First-principles data

WMn$_{2}$AlB$_{4}$ (tungsten manganese aluminum boride) (Pmmm), in the CrMn$_{2}$AlB$_{4}$ lattice / LDA / magnetic moment: 0.2 μB per atom
KBaHgSb (potassium barium mercury antimonide) (P4/nmm) / N12-SX (remark: doubtful) / Im(ñ) at 589 nm: 1.973
intermetallic TiPt$_{9}$Cu$_{2}$ (I4/mmm), I4/mmm ordered phase, 56% dissimilar pairs / r2SCAN / E$_{form}$: -0.4 eV per atom
HfZr$_{2}$SSe$_{5}$ (P3m1) / HSE06+D3(BJ) (remark: doubtful: it includes the strain energy of another functional's geometry) / E$_{form}$: -1.6 eV per atom